Within LAK on r2SCAN geometries, an O atom (neighbours Ga at 1.84 Å (which has 4 O), Zn at 1.96 Å (4 O), In at 2.04 Å (4 O); 2.08 Å from the defect) at an O vacancy (charge +1; the missing O was bonded to 2 In and 1 Ga; nearest metals In at 2.0 Å, In at 2.2 Å, Ga at 2.8 Å, Zn at 3.8 Å and Zn at 4.0 Å) in amorphous InGaZnO4 with a low mass density of 5.53 g cm⁻³ (remark: not checked against measurements; a learned potential made the glass; this form is never the stable one in HSE06) is found to have a ¹⁷O isotropic hyperfine coupling constant of -47.3 MHz, a smallest-magnitude principal value of the ¹⁷O hyperfine tensor of -38.1 MHz, a ¹⁷O hyperfine tensor eigenvalue of second-largest magnitude of -38.3 MHz and a largest-magnitude principal value of the ¹⁷O hyperfine tensor of -65.4 MHz.